Simulation summary

r2SCAN+rVV10 gives Zr-site Hf in ZrTeSe4 in P2/m (site fraction 1/4) an E_onset (α = 10 μm⁻¹) of 1.410 eV, an optical reflectance for 589 nm light of 45.41 %, a n(589 nm) of 3.625, an optical constant k at λ = 589 nm of 2.274, a n(193 nm) of 1.200 and an optical constant k at λ = 193 nm of 1.699.

BLYP gives TiRhZn in Cmcm a DOS near EF (about ±0.4 eV) of 0.626 states/eV per atom.

HISS gives a MgScPt(001) slab in Pnma (12.4 Å thick film) (remark: doubtful: it includes the strain energy of another functional's geometry) a surface formation energy of 1.33 J/m2.

LDA gives the (101) surface of Mg4SnSb in P4/mmm (3.9 Å film) a workfunction of 3.14 eV.